DFT results

Task: estimate the r²SCAN on r²SCAN+rVV10 geometries result for an N atom (in C8H20N2Si; bonded to H, C and Si) of reacted SiH2(NHtBu)2 (split into C8H20N2Si (on O and Ru) and 2 × H (on Ru)) on Ru(0001) surface with a 1/4 ML p(2×2) oxygen adlayer in hcp hollow sites (at a coverage of 0.57/nm²) (remark: other products may be lower).
Answer: Bader charge of N (ground state) -1.59 e, Bader charge of N (with the core hole, counting its charge) -1.37 e and adsorbate's gain of Bader electrons with the core hole (which overstates the charge transfer) 0.47

Q: What does r²SCAN on r²SCAN+rVV10 geometries give for an N atom (bonded to 2 H and C, and to Hf of the surface) of intact adsorbed MeNH2 on amorphous HfO$_{2}$ surface at a coverage of 6.7 OH per nm² (at a coverage of 0.84/nm²) (remark: one small patch, and a learned potential made the glass)?
A: The Bader charge of N (ground state) is -1.18 e, the Bader charge of N (with the core hole, counting its charge) is -1.25 e and the adsorbate's gain of Bader electrons with the core hole (which overstates the charge transfer) is 0.16.

Q: What does DFT (r2SCAN) give for Al$_{Si}$-C$_{N}$ in Si$_{2}$N$_{2}$O in Cmc2$_{1}$, No. 36 (charge state 0)?
A: The Bader charge of N (one atom 3.7 Å from the defect's centre) is -2.25 e and the Bader charge of N (one atom 3.8 Å from the defect's centre) is -2.30 e.

Q: What does r²SCAN on r²SCAN+rVV10 geometries give for an N atom (in C2H6N; bonded to 2 C, and to 2 W of the surface; one of 2 alike) of the adsorbed product of the step Ti(NMe2)3* → Ti(NMe2)2* + NMe2* (earlier: Ti(NMe2)4 dissociates at its bond to NMe2) on clean (110) surface of tungsten (at a coverage of 0.88/nm²) (remark: the product may have lower forms)?
A: The Bader charge of N (ground state) is -1.24 e, the Bader charge of N (with the core hole, counting its charge) is -1.20 e and the adsorbate's gain of Bader electrons with the core hole (which overstates the charge transfer) is 0.61.

Task: estimate the r²SCAN on r²SCAN+rVV10 geometries result for a surface N atom (bonded to 2 Al, and to Ta of the adsorbate; 0.3 Å above the adsorbate-free surface's top heavy atom) beside reacted TaCl5 (split into Cl4Ta (on Al and N) and Cl (on Al)) on AlN(10$\bar{1}$0) (clean surface) (at a coverage of 1.08/nm²) (remark: other products may be lower).
Answer: Bader charge of N (ground state) -1.74 e and Bader charge of N (with the core hole, counting its charge) -1.42 e

Q: What does r²SCAN on r²SCAN+rVV10 geometries give for an N atom (bonded to 2 C and Hf) of intact adsorbed HfCp(NMe2)3 on clean (111) surface of rhodium (at a coverage of 1.01/nm²) (remark: partly dissociated, with a bond stretched by over 18%; the hole is probably overscreened in this small cell; a charge-transfer final state, so the main line may lie higher)?
A: The Bader charge of N (with the core hole, counting its charge) is -1.19 e and the adsorbate's gain of Bader electrons with the core hole (which overstates the charge transfer) is 0.81.

Task: estimate the r²SCAN on r²SCAN+rVV10 geometries result for an N atom (bonded to 2 C and Zr, and to Mo of the surface; one of 3 alike) of intact adsorbed Zr(NEtMe)4 on bare Mo(110) (coverage 0.65 per nm²).
Answer: Bader charge of N (ground state) -1.26 e, Bader charge of N (with the core hole, counting its charge) -1.21 e, adsorbate's gain of Bader electrons with the core hole (which overstates the charge transfer) 0.62 and range of the initial-state N 1s shifts over the like atoms (highest less lowest) 0.15 eV

Q: What does r²SCAN on r²SCAN+rVV10 geometries give for a surface N atom (bonded to H and 2 Si; 0.3 Å below the adsorbate-free surface's top heavy atom) beside reacted dicobalt hexacarbonyl tert-butylacetylene (split into C12H9Co2O6 (on N and Si) and H (on N)) on bare β-Si3N4(0001) (coverage 0.67 per nm²) (remark: the surface is metastable, as it has a lower form; other products may be lower)?
A: The Bader charge of N (ground state) is -1.96 e and the Bader charge of N (with the core hole, counting its charge) is -1.58 e.

Task: estimate the DFT (r2SCAN) result for As on N's site next to Be on Ga's site in wurtzite GaN in P63mc (charge +1).
Answer: Bader charge of N (mean over 3 atoms 4.2 Å from the defect's centre) -1.60 e, Bader charge of N (one atom 4.4 Å from the defect's centre) -1.58 e and Bader charge of N (one atom 5.2 Å from the defect's centre) -1.59 e

Task: estimate the r²SCAN on r²SCAN+rVV10 geometries result for an N atom (in C6H18N3Ta; bonded to 2 C and Ta; one of 3 alike) of the adsorbed product of the step O-H* + O-Ta(NMe2)4* → (O)2Ta(NMe2)3* + HNMe2 (earlier: Ta(NMe2)5 binds at O-H and loses NMe2 as HNMe2) on amorphous Ta2O5 with 4.7 OH per nm² (coverage 0.79 per nm²) (remark: one small patch, and a learned potential made the glass; the surface is metastable, as it has a lower form; the product may have lower forms).
Answer: Bader charge of N (ground state) -1.26 e, Bader charge of N (with the core hole, counting its charge) -1.17 e, adsorbate's gain of Bader electrons with the core hole (which overstates the charge transfer) 0.16 and range of the initial-state N 1s shifts over the like atoms (highest less lowest) 0.37 eV

Task: estimate the r²SCAN on r²SCAN+rVV10 geometries result for an N atom (in C8H25HfN4; bonded to 2 C and Hf; one of 3 alike) of reacted Hf(NMe2)4 (turned into C8H25HfN4 (with H from the slab, on O)) on Si$_{0.5}$Ge$_{0.5}$(100) with OH and H coadsorbed at the Si and Ge sites, respectively, of every dimer, on alternate sides of the row (at a coverage of 0.82/nm²) (remark: one random arrangement of the alloy; other products may be lower).
Answer: Bader charge of N (ground state) -1.30 e, Bader charge of N (with the core hole, counting its charge) -1.21 e, adsorbate's gain of Bader electrons with the core hole (which overstates the charge transfer) 0.13 and range of the initial-state N 1s shifts over the like atoms (highest less lowest) 0.35 eV

Task: estimate the r²SCAN on r²SCAN+rVV10 geometries result for an N atom (bonded to 2 C and Si; one of 3 alike) of intact adsorbed SiH(NMe2)3 on pristine (001) facet of C54-type TiSi$_{2}$ (at a coverage of 0.64/nm²) (remark: the thin slab distorts; the surface is metastable, as it has a lower form).
Answer: Bader charge of N (ground state) -1.58 e and range of the initial-state N 1s shifts over the like atoms (highest less lowest) 0.43 eV

Q: What does r²SCAN on r²SCAN+rVV10 geometries give for an N atom (bonded to 2 C and Hf; one of 2 alike) of intact adsorbed Hf(NEtMe)4 on clean (111) surface of iridium (at a coverage of 0.63/nm²)?
A: The Bader charge of N (ground state) is -1.27 e, the Bader charge of N (with the core hole, counting its charge) is -1.19 e, the adsorbate's gain of Bader electrons with the core hole (which overstates the charge transfer) is 0.57 and the range of the initial-state N 1s shifts over the like atoms (highest less lowest) is 0.15 eV.